When vacancy-mediated iron diffusion in WC in P-6m2 (on W's site, paired with a vacancy of W, rich limits set by the pure elements or spontaneous vacancies, ignoring other compounds) is calculated with RPBE on r²SCAN geometries (remark: the same calculation in r2SCAN missed its lab check; diffusion in real samples may be far faster), the activation energy of diffusion with equilibrium vacancies (W-rich) is 9.44 eV and the activation energy of diffusion with equilibrium vacancies (C-rich) is 9.03 eV.
When the aqueous conversion of [Sn(C3H2O4)(OH)]⁻ (trigonal pyramidal, singlet, ligand bound by 2 carboxyl O) to [Sn(C3H2O4)(OH)(H2O)]⁻ (seesaw, singlet, ligand bound by 2 carboxyl O) (balanced by liquid water; ligand, in any protonation state: malonate) is calculated with ωB97M-V/SMD//B3LYP-D4 with 12 explicit outer waters and a learned potential's vibrations (remark: not checked against measurements; unsure by about 10 kJ/mol), the standard Gibbs energy change at 25 °C is 5.0 kJ/mol.
We ran r²SCAN ΔSCF on r²SCAN+rVV10 geometries on a surface Ti atom (bonded to 8 Si, and to Cl of the adsorbate; 0.1 Å above the adsorbate-free surface's top heavy atom; one of 2 alike) beside intact adsorbed WCl5 on clean C54 TiSi2(001) surface (coverage 0.64 per nm²) (remark: its lab check passed, but had no case like this; the thin slab distorts; the surface is metastable, as it has a lower form; at best metastable, as a reacted form is lower) and found that its core-level Ti 2p3/2 binding-energy shift (relative to the substrate's own line) is 0.70 eV, its initial-state part of the Ti 2p3/2 shift (relative to the substrate's own line) is 1.05 eV and its final-state (screening) part of the Ti 2p3/2 shift (relative to the substrate's own line) is -0.35 eV.
When the reaction RhCp(CO)* → Rh(CO)* + (Cp)* on Rh(111) is calculated with harmonic transition-state theory on RPBE//rev-vdW-DF2 (remark: an adsorbate's ring lies on the surface, and has nearly left its metal; DFT didn't follow the whole path), the log10 of the forward rate constant in s⁻¹ (200 °C) is 9.3, the log10 of the forward rate constant in s⁻¹ (300 °C) is 10.0 and the log10 of the forward rate constant in s⁻¹ (400 °C) is 10.5.
When lithium on the gallium site complexed with zinc on the gallium site in wurtzite GaN (net spin 1 μB at charge -2 and 0 μB at charge -3) is calculated with HISS (remark: the pair isn't bound at some charges; such values missed their lab check), the relaxation energy (charge -2, from the geometry of charge -3) is 0.78 eV, the Huang Rhys factor (charge -2, from the geometry of charge -3) is 18, the effective phonon energy (charge -2, along the -2/-3 configuration coordinate) is 38 meV, the relaxation energy (charge -3, from the geometry of charge -2) is 0.85 eV, the Huang Rhys factor (charge -3, from the geometry of charge -2) is 18 and the effective phonon energy (charge -3, along the -2/-3 configuration coordinate) is 44 meV.
When substitutional aluminum complexed with substitutional platinum in diamond cubic Si in Fd-3m (net spin 0 μB at charge +1 and 1 μB at charge 0) is calculated with HSE, the transition level above valence band (+1/0) is 0.34 eV and the transition level below conduction band (+1/0) is 0.80 eV.
We ran HSE06 on r²SCAN geometries on S-doped GaAlAs2 (P-4m2, 3.12% of As sites substituted, 6.8×10²⁰ cm⁻³) (ordered alloy, periodic array of neutral dopants, at the undoped r2SCAN lattice, no spin-orbit coupling) (remark: this method missed its lab check; the sampled k-points may miss some valleys) and found that its rise of the absorption edge (undoped host with as many electrons in jellium) is 0.335 eV, its optical effective mass (undoped host with as many electrons in jellium) is 0.323 m_e and its unscreened plasma energy (undoped host with as many electrons in jellium) is 1.71 eV.
When a Ga atom (neighbours O at 1.87, 1.91, 1.93, 1.93 and 2.07 Å; nearest metal Ga at 2.99 Å; 5.38 Å from the defect) at an O vacancy holding one H (charge 0; as H on metal; the missing O was bonded to 2 Ga and 1 Zn; nearest metals Zn at 1.7 Å, Ga at 1.8 Å, Ga at 2.2 Å, Zn at 3.8 Å and Zn at 3.8 Å) in non-crystalline Ga-Zn oxide of metal composition Ga:Zn = 2:1 is calculated with r²SCAN (remark: not checked against measurements; a learned potential made the glass; the structure isn't a minimum in HSE06; it may ionize in a larger cell; this method's Ga and In couplings were 30 to 70% too small in two measured radicals; the isotropic part lacks core polarization; this form is never the stable one in HSE06), the isotropic ⁶⁹Ga hyperfine coupling is 134 MHz, the principal ⁶⁹Ga hyperfine value (smallest in size) is 132 MHz, the principal ⁶⁹Ga hyperfine value (middle in size) is 132 MHz and the principal ⁶⁹Ga hyperfine value (largest in size) is 138 MHz.
When sulfur on the carbon site complexed with a vacancy on the carbon sublattice in 4H-SiC (4H polytype, charge +1, spin 1/2, on the hexagonal site of C and the quasi-cubic site of C, about Cs symmetry, nucleus: C with 4 Si at 1.87 to 2.01 Å, 3.46 Å from the atom with the most spin, mean of 2 alike) is calculated with r²SCAN on HSE06 geometries, the net spin on the atom (in its Voronoi cell) is 0.049 electrons.
When an O atom (bonded to 3 In and 1 Ga; 2.57 Å from the defect) at interstitial H (charge -1; as H on metal; nearest metals In at 1.8 Å, In at 2.3 Å, In at 2.7 Å, In at 3.0 Å and Ga at 3.2 Å) in amorphous phase of In-Ga-Zn-O with 3:1:1 cation stoichiometry is calculated with r²SCAN (remark: such values missed their lab check; a learned potential made the glass; usually not the lowest form at this charge), the quadrupole coupling C_Q of ¹⁷O is -3.34 MHz and the field-gradient asymmetry η is 0.16.
When an O atom (of a hydroxyl; neighbours In at 2.24 Å (which has 6 O), In at 2.37 Å (6 O), In at 2.46 Å (6 O); H at 0.971 Å; 0.97 Å from the defect) at interstitial H (charge +1; as a hydroxyl; nearest metals In at 2.7 Å, Zn at 2.7 Å, In at 2.8 Å, In at 2.9 Å and In at 3.2 Å) in non-crystalline In-Zn oxide of metal composition In:Zn = 5:1 (1 eV broadening, energy scale calibrated to ZnO's measured peak) is calculated with LAK with a full core hole on r²SCAN geometries (remark: such values missed their lab check; a learned potential made the glass; includes a lasting rearrangement of the glass), the onset of the O K-edge absorption (where the cross-section reaches 0.25 Mb) is 532.98 eV, the centroid of the O K-edge absorption (over 528 to 548 eV) is 538.84 eV, the peak energy of the O K-edge absorption (1st of 2 peaks) is 535.2 eV and the peak energy of the O K-edge absorption (2nd of 2 peaks) is 539.3 eV.
We ran HSE on In on Hf's site in HfO2 in Pca21 (charge +1, spin 1, about C1 symmetry, nucleus: Hf with 7 O at 2.04 to 2.21 Å, 2.18 Å from the atom with the most spin) (remark: a lower, rearranged state exists; the electron may be partly the host's own; the isotropic part lacks core polarization) and found that its isotropic ¹⁷⁷Hf hyperfine coupling a is -9.81 MHz and its axial ¹⁷⁷Hf hyperfine coupling b (A∥ = a + 2b) is -0.35 MHz.
When an ordered monolayer of the phosphonic acid C6H7O3P (R-PO(OH)2 → RPO3H* + ½ H2, R = phenyl) on bare TiC(100) (3.06 molecules per nm², 2 per cell) is calculated with rev-vdW-DF2 (remark: this kind of calculation missed its lab check), the monolayer thickness (from the uncoated surface's top atom to the molecules', not counting H) is 6.6 Å.
When an O vacancy near the interface of SiO2 on the polar faces of GaN (3.0 Å into the amorphous SiO2 from interface 1, the Ga face, (0001), of GaN against SiO2, total charge +1, reaction: Si-H-Si → Si-Si + H on a nearby anion) is calculated with r²SCAN (remark: one path at one site in one model; the products have a lower arrangement; not checked against measurements), the reverse barrier is 1.59 eV and the reaction energy (final less initial state) is 0.65 eV.
We ran HSE on vacant N site near the boundary between Al2SiO5 and GaN(0001) (1.5 Å into the GaN from interface 1, the Ga face, (0001), of GaN against Al2SiO5, at a site bonded to 4 Ga, Fermi level at the VBM of GaN, against N2 molecules) (remark: one site in one model; the defect moves or rebonds away from this site; not checked against measurements) and found that its formation energy (charge +1) is 0.54 eV.
When the reaction In(NH2)* + 2 F* → In vacancy + InF2(NH2)(g) at a top In atom (originally bonded to 3 O and 3 F) on fluorinated bixbyite In2O3(111), with 3.4 F per nm² (1.78 nm² cell) is calculated with HSE06-D3(BJ)//r²SCAN+rVV10 (remark: not checked against measurements), the desorption energy of the etch product is 5.99 eV.
When palladium atoms randomly occupying iridium lattice sites in Ir in Fm-3m (2.9 per 100 lattice sites) is calculated with GGA-PBEsol, the shortest distance from Pd to the nearest Pd is 2.71 Å, the shortest distance from Pd to the nearest Ir is 2.70 Å and the shortest distance from Ir to the nearest Ir is 2.66 Å.
We ran rev-vdW-DF2 on SiH3CH3 adsorbed on Si-terminated MnP-type RhSi(011) (axes b < a < c) precovered with 4.4 CH2CHCH2 per nm² (1.58 nm² cell) (remark: this method missed its lab check on clean surfaces; it binds differently on the clean surface) and found that its change in adsorption energy from the clean surface (positive if weaker) is 0.19 eV.
When niobium on the zirconium site complexed with silicon on the zirconium site in m-ZrO2 (charge -1, spin 1, about C1 symmetry, nucleus: O with 2 Zr at 2.04 to 2.12 Å and 1 Nb at 2.18 Å, 2.18 Å from the atom with the most spin) is calculated with DD-PBE0 on HSE06 geometries, the isotropic ¹⁷O hyperfine coupling a is 1.00 MHz, the axial ¹⁷O hyperfine coupling b (A∥ = a + 2b) is 1.76 MHz, the quadrupole coupling eQVzz/h of ¹⁷O is 1.18 MHz and the net spin on the atom (in its Voronoi cell) is 0.051 electrons.
When substitutional magnesium complexed with substitutional oxygen in diamond (C) (charge +2, spin 1, about C3v symmetry, nucleus: C with 4 C at 1.52 to 1.55 Å, 2.32 Å from the atom with the most spin, mean of 3 alike) is calculated with HSE, the principal ¹³C hyperfine value (smallest in size) is 9.44 MHz, the principal ¹³C hyperfine value (middle in size) is 9.58 MHz, the principal ¹³C hyperfine value (largest in size) is 17.3 MHz and the core-polarization part of the isotropic ¹³C hyperfine coupling is -2.50 MHz.
We ran r²SCAN on O_i in a-InGaZnO4 (at a site where it rests at charge 0 as a peroxide ion, with O bonded to Ga at 1.86 Å, and O bonded to Zn at 2.01 Å, In at 2.15 Å) (remark: a learned potential made the glass; not checked against measurements, and a related check on crystals missed; a single hole may be bound too weakly; one site in one model; includes a lasting rearrangement of the glass; a lower form of another sort isn't counted) and found that its transition level below conduction band (-1/-2) is 1.34 eV and its transition level above valence band (-1/-2) is 0.11 eV.
We ran r²SCAN on interstitial H in a non-crystalline In-Mg-Zn mixed oxide (In:Mg:Zn = 3:1:2 by moles of metal) (mean over sites) (remark: a learned potential made the glass; not checked against measurements; the RPA puts such levels lower in energy; some of its traps are shallow in r2SCAN, and may ionise in a larger cell) and found that its transition level below conduction band (+1/-1) is -0.88 eV and its transition level below conduction band (+1/-1, after any downhill hop at each charge) is -0.91 eV.
We ran r²SCAN+rVV10//rev-vdW-DF2 on the reaction Si2Cl6* → 2 SiCl3* on Si-terminated IrSi(011) (axes b < a < c) precovered with 5.1 F per nm² (1.57 nm² cell) (remark: the same calculation in rev-vdW-DF2 missed its lab check on clean surfaces' barriers; only an estimate, as no saddle converged) and found that its activation barrier from the adsorbed reactant is 2.73 eV and its energy of the transition state relative to the gas-phase reactant is 2.05 eV.
We ran transition-state theory with Eckart tunneling on ωB97M-V//ωB97X-D3(BJ) on the gas-phase reaction of Mo(N(CH3)2)4 with SiH2Cl2 to form Mo(N(CH3)2)3(SiHCl2) and HN(CH3)2 (remark: not checked against measurements; part of the path wasn't followed, so the barrier may be higher) and found that its log10 of the rate constant in cm³ molecule⁻¹ s⁻¹ (100 °C, high-pressure limit) is -28.4, its log10 of the rate constant in cm³ molecule⁻¹ s⁻¹ (200 °C, high-pressure limit) is -25.5, its log10 of the rate constant in cm³ molecule⁻¹ s⁻¹ (300 °C, high-pressure limit) is -23.7 and its log10 of the rate constant in cm³ molecule⁻¹ s⁻¹ (400 °C, high-pressure limit) is -22.3.
We ran PBEsol (partly with r²SCAN force constants) + T-matrix on Gd on Mg's site in MgO in Fm-3m (charge +1) (remark: not checked against measurements; the defect's scattering is probably a little low; a charged defect's resonance can depend on the cell's size) and found that its lowest resonant phonon-scattering frequency (sharp or broad, from the scattering phase shifts) is 3.9 THz.
We ran HSE06 on r²SCAN geometries on a Ga atom (bonded to 5 O; to 6 O without the defect; 2.22 Å from the defect) at an O vacancy with one H 3.9 Å away (charge -1; as H on metal; the missing O was bonded to 2 Ga and 1 Zn; the metals nearest to the vacant site are Zn at 1.2 Å, Ga at 1.8 Å, Ga at 2.2 Å, Zn at 3.1 Å and Zn at 3.6 Å) in amorphous phase of In-Ga-Zn-O with 1:3:2 cation stoichiometry (remark: such values missed their lab check; a learned potential made the glass; metals trap two of the electrons, and in HSE06 such forms are almost never as stable as charge +1; includes a lasting rearrangement of the glass) and found that its quadrupole coupling C_Q of ⁷¹Ga is -11.5 MHz.
When the reaction Sc(NH2)* + 2 F* → Sc vacancy + ScF2(NH2)(g) at a top Sc atom (originally bonded to 5 F) on 5-fold site on the ScF3(100) surface (1.62 nm² cell) is calculated with rev-vdW-DF2//r²SCAN+rVV10 (remark: not checked against measurements; includes a rearrangement of the surface; the vacancy's form may be peculiar to r2SCAN+rVV10), the desorption energy of the etch product is 5.27 eV.
When the reaction O-H* + SiH2(NMe2)2 → O-SiH2(NMe2)* + HNMe2 (first ligand exchange) on hydroxylated α-Al2O3(0001) surface with 15.3 nm⁻² of bridging OH (1.37 nm² cell) is calculated with rev-vdW-DF2//r²SCAN+rVV10 (remark: r2SCAN+rVV10 missed its lab check on barriers), the activation barrier (from the adsorbed state) is 0.56 eV, the transition-state energy (relative to the separated reactants) is -0.07 eV, the reverse barrier (from the adsorbed products) is 1.10 eV and the overall barrier (largest rise from any state to a later one, desorption included) is 0.65 eV.
We ran HSE06 on r²SCAN geometries on a Zn atom (bonded to 4 O; 2.91 Å from the defect) at interstitial H (charge +1; as a hydroxyl; nearest metals In at 2.5 Å, In at 2.7 Å, In at 2.8 Å, Zn at 2.9 Å and Zn at 3.1 Å) in amorphous phase of In-Ga-Zn-O with 2:1:3 cation stoichiometry (remark: such values missed their lab check; a learned potential made the glass) and found that its quadrupole coupling C_Q of ⁶⁷Zn is 32.3 MHz.
When Y-for-W substitution in amorphous W64B20N16 (mean over sites) is calculated with PBEsol on r²SCAN geometries (remark: not checked against measurements; a learned potential made the glass), the substitution energy (against bulk Y and bulk W) is 0.60 eV.
We ran r²SCAN+rVV10//rev-vdW-DF2 on the reaction Ni(iPr-amd)2(g) + Al(C2H5)3(g) → NiAl(s) + HiPr-amd(g) + CH3CHCH2(g) + CH3CCH(g) + CH3CN(g) + 3 C2H4(g) + 3 H2(g) + 1/2 N2(g) (HiPr-amd: N,N'-diisopropylacetamidine, iPr-amd: N,N'-diisopropylacetamidinate) (remark: this method missed its lab check, putting depositions too far uphill) and found that its electronic reaction energy is 5.70 eV, its reaction free energy with each gas at 1 bar (200 °C) is -1.41 eV, its reaction free energy with each gas at 1 bar (300 °C) is -2.66 eV and its reaction free energy with each gas at 1 bar (400 °C) is -3.91 eV.
When the reaction Ru(C6H6)(chd)* → Ru(chd)* + C6H6* on Ru(10-15) precovered with 11.8 H per nm² (1.69 nm² cell, chd: 1,3-cyclohexadiene) is calculated with harmonic transition-state theory on RPBE//rev-vdW-DF2 (remark: an adsorbate's ring lies on the surface, and has nearly left its metal; may be too fast, as any rise to the separated fragments isn't counted; the reactant is unbound in this method, so this means little), the log10 of the forward rate constant in s⁻¹ (200 °C) is 9.6, the log10 of the forward rate constant in s⁻¹ (300 °C) is 10.3 and the log10 of the forward rate constant in s⁻¹ (400 °C) is 10.8.